surface-hydroxylated (0001) α-Al2O3 (areal density of bridging OH = 15.3 nm⁻²), surface Al atom (bonded to 5 O; 1.4 Å below the adsorbate-free surface's top heavy atom) beside intact adsorbed MoOCl4, coverage 0.73 per nm²
functional: HSE06 ΔSCF on r2SCAN+rVV10 geometries
remark: its lab check passed, but had no case like this; a bond of the surface opens
Al 2p3/2 core-level shift with respect to the substrate line: 0.48 eV

HfCl4 on unpassivated, bare Ru(0001), coverage 0.99 per nm², intact
functional: r2SCAN+rVV10
min. d(Hf–Ru), adsorbate Hf to surface Ru: 2.54 angstrom
min. d(Cl–Ru), adsorbate Cl to surface Ru: 2.45 angstrom
largest change in Hf-Cl bond length on adsorption: 0.221 angstrom

adsorbed CHCC on W(110)
functional: rev-vdW-DF2
Bader charge on the adsorbate (net): -1.92 e
adsorbate-induced work function change, one adsorbate per 1.14 nm²: -0.14 eV
top harmonic vibrational frequency of the adsorbed species: 2990 1/cm

gas-phase dissociation BMe2(NSi2H6)⁺ → BMe(NSi2H6)⁺ + CH3
functional: ωB97M-V//ωB97X-D3(BJ)
remark: not checked against measurements
ΔE_diss(0 K): 0.79 eV

amorphous In-Zn oxide (In:Zn = 2:1), O atom (bonded to 4 In; 1.65 Å from the defect) at an O vacancy (charge +2; the missing O was bonded to 4 In; nearest metals In at 2.0 Å, In at 2.1 Å, In at 2.3 Å, In at 2.6 Å and In at 3.4 Å)
functional: r2SCAN
remark: such values missed their lab check; a learned potential made the glass
C_Q(¹⁷O): 2.44 MHz
η (EFG): 0.63

NaCl-type MgO, (001) film at +1% biaxial strain, space group I4/mmm
functional: LDA
remark: not checked against measurements
E(strained) − E(stress-free): 4.0 meV per formula unit
mean in-plane stress σ_∥ (tension positive): 3.5 GPa

Co [P63/mmc], cleavage through a sheet of S on Co sites in the (0001) plane, 4.78 S per nm² or 1 per 4 primitive cells of the plane, neutral cell, cut between atomic planes 1.98 Å apart
functional: r2SCAN+rVV10 on rescaled PBEsol geometries
remark: the same calculation in PBEsol missed its lab check
change in relaxed cleavage energy per sulfur atom (energy of segregation from the crystal to the cleaved surface, negative means embrittlement): -2.13 eV
relative change in relaxed W_sep vs. the pure crystal: -31.8 %

a-InZnO (In:Zn = 1:3), Zn atom (neighbours O at 1.97, 2.02, 2.03 and 2.05 Å; H at 1.71 Å; nearest metal Zn at 2.79 Å; 1.71 Å from the defect) at interstitial H (charge 0; as H on metal; nearest metals Zn at 1.7 Å, Zn at 2.1 Å, Zn at 2.5 Å, Zn at 2.8 Å and Zn at 3.1 Å)
functional: LAK on r2SCAN geometries
remark: a learned potential made the glass; the structure isn't a minimum in HSE06; this form is never the stable one in HSE06
integrated s spin density within the atom's PAW sphere: -0.010 electrons
p-electron spin moment of the atom within its PAW sphere: -0.002 electrons
d component of the site-projected spin magnetisation (PAW sphere): 0.106 electrons

amorphous SiO2 (OH/Si = 1/6, modeled as Si36O75H6), reaction Si-O + H2 → Si-H + H-O of one molecule with one Si-O bond, at one 1.64 Å bond picked for a low transition state, with the attacked Si bonded to 4 O, and the leaving O to 2 Si at an angle of 120° to the bond
functional: rev-vdW-DF2 on r2SCAN+rVV10 geometries
remark: the same calculation in r2SCAN+rVV10 missed its lab check on reaction energies; the glass is a bond-switching model
reaction energy relative to the gas-phase molecule and the pristine glass (negative = exothermic): 0.74 eV

HfO2 (amorphous, initially bare) after HCl adsorption to a surface coverage of 15.1 per square nanometer, 1.20 nm² cell
functional: r2SCAN+rVV10
remark: a rebuilt layer, which a real surface needn't reach; from a provisional projection; one patch of a glass that a learned potential made
baseline mean ICOHP per surviving Hf–O back bond, prior to modification, surface Hf that goes on to bond 1 added Cl: -5.26 eV
avg. ICOHP (Hf–O back bonds, intact), after modification, surface Hf bound to 1 added Cl: -4.85 eV

amorphous InGaZnO4 quenched at 270 K/ps, Ga atom (neighbours O at 1.88, 1.89, 1.93, 1.93 and 2.06 Å; nearest metal Zn at 2.96 Å; 2.49 Å from the defect) at interstitial H (charge +1; as a hydroxyl; nearest metals Ga at 2.3 Å, In at 2.5 Å, Ga at 2.5 Å, Zn at 2.6 Å and Ga at 2.7 Å)
functional: r2SCAN
remark: not checked against measurements; a learned potential made the glass; without the cell's charged background, about 0.2 eV higher per unit of positive charge; with the core hole its sign may differ
Ga 1s binding energy shift without final-state effects, relative to the Ga average in the defect-free film: 0.04 eV
initial-state chemical shift of the Ga 1s XPS binding energy from the same atom's defect-free value: 0.47 eV

TiCpCl2 adsorbed on Si-terminated TiSi(210) (axes b < c < a)
functional: rev-vdW-DF2
Bader charge on the adsorbate (net): -0.31 e
adsorbate-induced work function change, one adsorbate per 0.97 nm²: -0.50 eV
top harmonic vibrational frequency of the adsorbed species: 3159 1/cm

trigonal tellurium, B interstitial
functional: r2SCAN+rVV10 with HSE06 band edges
remark: an unsure finite-size correction; a lower state may be missing; spin-orbit coupling matters here, and is left out; a charge may not be stable; this method missed its lab check
donor level (1+/0) above E_v: 0.34 eV
donor level (1+/0) below E_c: 0.27 eV
acceptor level (0/1-) above E_v: 0.47 eV
acceptor level (0/1-) below E_c: 0.14 eV

aqueous reaction HF + H15FSi10 (SMILES F[Si]12[SiH2][SiH]3[SiH2][SiH]([SiH2][SiH]([SiH2]3)[SiH2]1)[SiH2]2) → H16F2Si10 (SMILES F[Si]1(F)[SiH2][SiH]2[SiH2][SiH]([SiH3])[SiH2][SiH]([SiH2]2)[SiH2]1), undissociated molecules at 1 mol/L in pure water, no explicit solvent
functional: DLPNO-CCSD(T)/CBS//B3LYP-D4 plus ωB97M-V/SMD solvation
remark: checked against only a few measurements; the continuum hydrates HF too weakly
Gibbs free energy of reaction at 25 °C: -80.1 kJ mol⁻¹

gas-phase electron-impact dissociative ionization TiCl3(NSi2H6) + e⁻ → NSi2H6⁺ (rearranged) + TiCl3 + 2e⁻
functional: B2GP-PLYP-D3(BJ)//ωB97X-D3(BJ)
remark: not checked against measurements
reaction threshold energy from thermochemistry at 0 K: 9.81 eV

bare Cu(111) surface, reaction HfCp(NMe2)3 → C11H22HfN3* + H* (by C-H scission; HfCp(NMe2)3 = (cyclopentadienyl)tris(dimethylamido)hafnium) at a full inhibitor layer of methanesulfonic acid (bound by MeSO3H → CH3SO3* + ½ H2; 5.4 per nm²), less one molecule per cell,, 1.48 nm² cell, gas at 10 Pa
functional: transition-state theory on rev-vdW-DF2//r2SCAN+rVV10
remark: not checked against measurements; an unconfirmed saddle; assumes that the H is carried off; the inhibitors move aside, over an unknown barrier; the reference layer relaxed to a lower form; with estimated vibrations
log₁₀ of the net reaction rate per surface site (s⁻¹) at 150 °C, side reactions ignored: -2.1
log₁₀ of the net reaction rate per surface site (s⁻¹) at 250 °C, side reactions ignored: -2.2
log₁₀ of the net reaction rate per surface site (s⁻¹) at 350 °C, side reactions ignored: -2.3

the reaction cyclo[C(CH2)CHCHCHCHCH]* → cyclo[C(CH)CHCHCHCHCH]* + H* on Mo(110)
functional: rev-vdW-DF2
remark: not checked against measurements
reaction energy relative to isolated adsorbed species, without coadsorbate interactions: -0.13 eV

gaseous RuH2F, name: fluorodihydridoruthenium
functional: B2GP-PLYP-D3(BJ)//ωB97X-D3(BJ)
remark: not checked against measurements
vertical detachment energy (VDE) of the anion: 2.08 eV

unsupported 5-cation-layer ZrO2 (001) slab cleaved from the tetragonal P42/nmc phase, indexed on a 3.6 × 3.6 × 5.2 Å cell, bare
functional: r2SCAN+rVV10
remark: not checked against measurements; the k-mesh can miss a band edge
E_ea relative to the bulk conduction-band edge (mean of both sides): 3.50 eV

bare cubic TaN(100), distorted, F atom (bonded to Ta of the surface; F-surface Ta 1.91 Å; one of 3 alike) of reacted hexafluorobutadiene (split into C4F2 (on N and Ta) and 4 × F (on Ta)), coverage 0.65 per nm²
functional: RPBE ΔSCF on r2SCAN+rVV10 geometries
remark: its lab check passed, but had no case like this; the thin slab distorts; the surface is metastable, as it has a lower form; the slab is probably too thin, so it may be 0.4 eV off; other products may be lower
binding energy of the F 1s photoemission line (zero at the Fermi level, calibrated using one measured line): 684.14 eV

iridium, substitutional Au
functional: RPBE
remark: the same calculation in PBEsol missed its lab check
Ω_rel: 3.2 Å^3
dE_f/dε for biaxial strain in the (111) plane, tension positive: -100 meV/%
formation energy change per unit tensile strain under [100] uniaxial stress: -30 meV/%

gas-phase dissociative electron attachment e⁻ + SnMe3(NH2) → SnMe3⁻ + NH2
functional: PBE0-D3(BJ)//ωB97X-D3(BJ)
remark: not checked against measurements
reaction threshold energy from thermochemistry at 0 K: 1.71 eV

the gas-phase reaction RuCpI(CO)2 → RuCpI(CO) + CO
functional: CCSD(T)//PBE0-D3(BJ)
ΔH_diss(298 K) of the bond: 162.1 kJ mol⁻¹

second transition state in the aqueous cleavage of the Ge-Si bond of Ge(OSiH3)3-SiH3 (a cluster model of SiGe under its native oxide) by F⁻, 3 further explicit waters, etchant at 1 mol/L, associative path; at this point: Ge-O forms, Ge-Si breaks and H transfer
functional: B3LYP-D4/C-PCM
length of the Ge–Si bond to the leaving group: 3.393 angstrom
abs(ν_imag): 130 1/cm
d(Ge–O) of the forming bond: 1.977 angstrom
angle between the incoming and leaving groups at the reaction center: 68 °